Simulation summary

## a free-standing (112) film of 8 cation layers cut from tetragonal (P42/nmc) Hf0.5Zr0.5O2, indexed on a 3.6 × 3.6 × 5.2 Å cell, Hf and Zr in alternate planes, with 2 H2O taken up on each face per 37 Å² cell
r²SCAN+rVV10 results
remark: not checked against measurements; it may have no barrier to the lower form; only metastable
mean Bader charge of the cations in cation layer 1, counted inward from the surface and averaged over the two faces: 2.66 e
mean Bader charge of the cations in cation layer 2, counted inward from the surface and averaged over the two faces: 2.65 e
mean Bader charge of the cations in cation layer 3, counted inward from the surface and averaged over the two faces: 2.69 e
mean Bader charge of the cations in cation layer 4, counted inward from the surface and averaged over the two faces: 2.68 e

## β-Si3N4 [P63/m], As on Si's site, charge -3, atom: N with 2 Si at 1.70 to 1.71 Å and 1 As at 1.95 Å, 1.8 Å from the defect
r2SCAN results
net Bader charge on N in the ground state: -2.04 e
Δq_Bader(N) relative to the pristine bulk: 0.27 e

## the reaction HCOOH* → COOH* + H* on Rh(111) precovered with 6.0 CO per nm², 1.01 nm² cell
RPBE//rev-vdW-DF2 results
transition-state energy relative to the adsorbed reactant: 0.77 eV
activation energy of the reverse reaction from the separately adsorbed products: 0.93 eV

## surface reaction AlFI2* → AlI2* + F* on the Al-terminated γ-TiAl(110) surface
RPBE//rev-vdW-DF2 results
remark: this method puts whole depositions too far uphill
ΔE_r (each adsorbed species calculated separately): 0.32 eV

## amorphous indium zinc oxide with an atomic In:Zn ratio of 1:5, O atom (bonded to 4 Zn; 3.91 Å from the defect) at interstitial H (charge +1; as a hydroxyl; nearest metals Zn at 2.5 Å, Zn at 2.5 Å, Zn at 2.5 Å, Zn at 2.6 Å and Zn at 2.7 Å)
r2SCAN results
remark: not checked against measurements; a learned potential made the glass; without the cell's charged background, about 0.2 eV higher per unit of positive charge; with the core hole its sign may differ
initial-state contribution to the O 1s binding energy shift from the average over O atoms in the defect-free film: -0.10 eV
initial-state O 1s core-level binding energy shift relative to the same atom in the defect-free structure: 0.17 eV

## Hf0.5Zr0.5O2 (polar orthorhombic Pca2₁) doped with Ga on 6.25% of the cation sublattice and charge-balanced by vacancies on 1.56% of O sites, (111) thin film, 0% epitaxial strain, one Hf15Zr15Ga2O63 SQS supercell, lowest unconstrained path found for ferroelectric switching of 32 f.u.
r2SCAN results
remark: not checked against measurements
energy barrier for polarization reversal: 27.7 meV per formula unit

## NiAl(110) with a terrace Cl coverage of 6.5 nm⁻², etch step *AlCl + *Cl → AlCl2(g) (the Al is an adatom, and takes Cl from the terrace), 0.92 nm² slab cell
RPBE//r²SCAN+rVV10 results
remark: not checked against measurements; the open-shell product is less sure
energy change of reaction through to fully separated products: 1.68 eV
product desorption energy: 1.99 eV
E_des (from the most stable adsorbed form found): 2.16 eV

## hydrogen interstitial near the interface between orthorhombic Hf0.5Zr0.5O2(100) and amorphous SiO2, 0.9 Å from interface 1 in a-SiO2, bonded to 1 O for q = +1 and to 1 Si for q = -1
HSE06 results
remark: one site in one model; a metastable level; the H stays a proton, with its electrons on the stack's own atoms; this method missed its lab check; includes rebonding
vertical level above valence band of orthorhombic Hf0.5Zr0.5O2 (charge 0 to +1): 3.90 eV
E(q = +1, geometry of q = 0) − E(q = +1, relaxed geometry): 1.62 eV
total mass-weighted displacement, +1/0: 5.0 amu^½ Å

## elementary step CNH* + * → CN* + H* on tetragonal MoSi2(112) with Si termination
RPBE//rev-vdW-DF2 results
transition-state energy relative to the adsorbed reactant: 0.85 eV

## a-InGaZnO4 at a low density of 4.75 g/cm³, Zn atom (neighbours O at 1.94, 1.96, 2.00 and 2.21 Å; nearest metal Ga at 3.08 Å; 2.61 Å from the defect) at interstitial H (charge +1; as a hydroxyl; nearest metals Zn at 2.6 Å, In at 2.6 Å, In at 2.7 Å, Ga at 3.3 Å and Ga at 3.6 Å)
r²SCAN ΔSCF results
remark: not checked against measurements; a learned potential made the glass; includes a lasting rearrangement of the glass; without the cell's charged background, about 0.2 eV higher per unit of positive charge
Zn 2p binding energy relative to the average for zinc in the defect-free film: 0.40 eV

## cubic BAs, F_As defect
DD-RSH-CAM results
highest thermodynamically stable charge state: 1 e
lowest value of q among the stable charge states: -1 e

## MoPt [Pmma], (100) top surface, current along [010], single crystal with fully diffuse surfaces
r²SCAN + a Boltzmann size-effect model results
remark: not checked against measurements; its bulk resistivity comes from a calculation that missed its lab check
square-wire resistivity at 295 K and 5 nm linewidth: 20.4 μΩ-cm
square-wire resistivity at 295 K and 10 nm linewidth: 17.3 μΩ-cm
square-wire resistivity at 295 K and 20 nm linewidth: 15.5 μΩ-cm

## N on O's site in a stack of amorphous Al2O3 between Ru(0001) electrodes, 1.4 Å from the electrode's outer plane at interface 1, at a site bonded to 2 Al + 1 Ru, 10.5×10¹³ per cm²
LAK results
remark: one site in one model; the defect moves or rebonds away from this site; far spins add noise; not checked against measurements
formation energy at the Fermi energy of the electrode, using N2 and O2 molecules as chemical potential references: 2.65 eV

## Ta4N5 [I4/m], Si on N's site, the lowest of the inequivalent sites
r2SCAN results
remark: not checked against measurements
solution energy of Si relative to bulk Si and N2: 5.10 eV

## hydroxyl-covered monoclinic HfO2(-111) with OH densities of 2.3 nm⁻² (terminal) and 2.3 nm⁻² (bridging), Cl atom (in Cl2HHfO; bonded to Hf) of the adsorbed product of the step O-HfCl3* + H2O → O-HfCl2(OH)* + HCl (earlier: HfCl4 binds at O-H and loses Cl as HCl), surface concentration Γ = 0.76 nm⁻²
r²SCAN+rVV10 results
remark: the product may have lower forms
r(Cl-Hf): 2.35 Å
height relative to the topmost heavy atom of the surface before adsorption: 2.7 Å

## F substituting for one Ru atom 2.3 Å beneath the stepped Ru(10-15) surface
r²SCAN+rVV10 on rescaled rev-vdW-DF2 geometries results
remark: the same calculation in rev-vdW-DF2 missed its lab check on pure metals; metastable, as the impurity lies over 1 eV lower away from the site
substitutional formation energy E_f (μ_F from gaseous HF minus 1/2 H2, μ_Ru from bulk solid Ru): 3.82 eV
segregation energy ΔE_seg referenced to a like site 3.9 Å beneath the surface (negative values favour this site): -0.58 eV

## a 3-atom Cu cluster on TiN(111), with a full layer of NH in the places of the next N, lowest heaped or upright form
r²SCAN+rVV10 results
remark: an idealized termination
min. d(Cu–Cu), intracluster: 2.29 Å
minimum distance to surface N atoms: 1.93 Å
net Bader charge of the cluster: 0.57 e
net spin magnetisation of the cluster by Hirshfeld partitioning: 0.0 Bohr magnetons
metal–support adhesion energy of the whole cluster, with the free cluster held in its adsorbed shape (positive if bound): 3.32 eV

## Ir(111)-(2×2)-O (θ = 1/4, fcc sites), F atom (in C4F5; bonded to C; F-C 1.37 Å; one of 4 alike) of reacted hexafluorobutadiene (split into F (on Ir) and C4F5 (on Ir and O)), surface concentration Γ = 0.98 nm⁻²
r²SCAN ΔSCF on r²SCAN+rVV10 geometries results
remark: its lab check passed, but had no case like this; other products may be lower
fluorine 1s electron binding energy below the Fermi level after calibration against a single experimental peak: 685.14 eV

## H-covered 4H-SiC(000-1) with bilayer steps, band of the bend of SiH bonded to three C (2 modes per cell) at the reacting site before the step SiH2(g) + H* → SiH3* (at a surface Si atom at a step's edge; with very narrow terraces), 2.6 nm² cell
PBEsol results
remark: not checked against measurements; less sure, as it couples to atoms that were held; rough, from few k-points
IR intensity per cell summed over both in-plane directions: 430 km/mol

## amorphous indium gallium zinc oxide with an atomic ratio of In:Ga:Zn = 1:1:4, O atom (bonded to 1 In and 3 Zn at 1.95 to 2.09 Å), undefected host, quenched structure no. 3
LAK on r²SCAN geometries results
remark: such values missed their lab check; a learned potential made the glass
C_Q(¹⁷O): 4.12 MHz

## α-quartz SiO2, S_O defect, charge +1, spin 1/2, about C1 symmetry, nucleus: O with 2 Si at 1.59 to 1.64 Å, 2.9 Å from the atom with the most spin
PBEsol on HSE06 geometries results
¹⁷O A_iso: -0.61 MHz
¹⁷O anisotropic HFCC A_aniso (A∥ = A_iso + 2A_aniso): -6.07 MHz
nuclear quadrupole coupling constant of ¹⁷O: -4.95 MHz
local spin population from Voronoi analysis: 0.036 electrons

## AlHI(a) → AlH(a) + I(a) on the Al-terminated (001) face of θ-CuAl2
r²SCAN+rVV10//rev-vdW-DF2 results
remark: this method puts whole depositions too far uphill
ΔE_r (each adsorbed species calculated separately): -0.11 eV

## BI(a) → B(a) + I(a) dissociation step on the Cu(111) facet
optB88-vdW//rev-vdW-DF2 results
remark: the same calculation in rev-vdW-DF2 missed its lab check
transition-state energy relative to the adsorbed reactant: 0.72 eV

## amorphous indium gallium zinc oxide with an atomic ratio of In:Ga:Zn = 3:1:2, In atom (neighbours O at 2.04, 2.10, 2.12 and 2.23 Å; H at 1.77 Å; nearest metal Zn at 2.99 Å; 1.77 Å from the defect) at an O vacancy holding one H (charge +1; as H on metal; the missing O was bonded to 4 In; nearest metals In at 2.0 Å, In at 2.3 Å, In at 2.4 Å, In at 2.4 Å and In at 3.4 Å)
LAK on r²SCAN geometries results
remark: such values missed their lab check, which had only other elements; a learned potential made the glass; the structure isn't a minimum in HSE06; includes a lasting rearrangement of the glass
¹¹⁵In C_Q: -250 MHz
electric-field-gradient (EFG) asymmetry η: 0.70

## adsorbate-free Mo(110), C atom (in C8H10O2Ru; bonded to O and Ru, and to 3 Mo of the surface; one of 2 alike) of the adsorbed product of the step Ru(dmbd)(CO)3 → Ru(dmbd)(CO)2* + CO* (dmbd = 2,3-dimethylbutadiene), surface concentration Γ = 0.89 nm⁻²
RPBE ΔSCF on r²SCAN+rVV10 geometries results
remark: its lab check passed, but had no case like this; the product may have lower forms
carbon 1s electron binding energy below the Fermi level after calibration against a single experimental peak: 284.60 eV

## wurtzite-structure GaN with 25% of its cation sites occupied by Sc, (0001) thin film, in-plane biaxial strain +2%, one Ga36Sc12N48 quasirandom supercell, homogeneous ferroelectric switching along the path through the planar h-BN-like configuration
LDA results
remark: not checked against measurements
energy barrier for polarization reversal: 270.0 meV per formula unit
end-point energy difference of the switching path (final minus initial) at fixed dopant arrangement: 2.4 meV per formula unit

## α-quartz GeO2 [P3_121, no. 152], B_Ge defect, charge 0, spin 1/2, about C1 symmetry, nucleus: O with 2 Ge at 1.74 to 1.75 Å, 2.89 Å from the atom with the most spin
r²SCAN on HSE06 geometries results
nuclear quadrupole coupling constant of ¹⁷O: -7.24 MHz
local spin population from Voronoi analysis: 0.017 electrons

## reaction 4 RuSi(s) + [RuCl2(CO)3]2(g) → 3 SiO2(s) + 6 Ru(s) + 6 C(s) + SiCl4(g)
RPBE//rev-vdW-DF2 results
remark: this method missed its lab check, putting depositions too far uphill
electronic contribution to the reaction energy: -10.57 eV
reaction free energy ΔG(T = 200 °C, p_i = 1 bar for each gas): -9.18 eV
reaction free energy ΔG(T = 300 °C, p_i = 1 bar for each gas): -8.91 eV
reaction free energy ΔG(T = 400 °C, p_i = 1 bar for each gas): -8.63 eV

## gas-phase dissociation InMe(OSiH3)⁺ → In(OSiH3)⁺ + CH3
ωB97M-V//ωB97X-D3(BJ) results
remark: not checked against measurements
dissociation energy at 0 K: 3.14 eV

## pristine Al(111) surface, reaction MoO2Cl2 → MoOCl2* + O* (dissociative adsorption), in-plane supercell area 1.10 nm²
r²SCAN+rVV10 results
remark: other bonds change too; the saddle covers only a later part of the step
TS bond length of the Mo–O bond that is cleaved: 2.31 Å
ν_i(TS), lower bound: 144 cm-1

## monoclinic (P21/c) HfO2 with N on 3.12% of the anion sites and compensating vacancies on 1.56% of the O sites, clamped to the polar phase's (111) plane at -2% biaxial strain, in its own lowest orientation, Hf32O61N2 cell
r²SCAN+rVV10 results
remark: the monoclinic phase is strongly distorted
mean q_B(Hf): 2.71 e
mean q_B(N): -1.75 e
mean q_B(O): -1.36 e

## gaseous AsH2(NEt2), name: (diethylamino)arsine
ωB97X-D3(BJ) results
Hirshfeld charge q(As): 0.15 e
lowest Hirshfeld charge of any monatomic H ligand on the As centre: -0.04 e
most positive Hirshfeld partial charge on a single terminal H at the As centre: -0.02 e
Hirshfeld charge on the NEt2 ligand: -0.10 e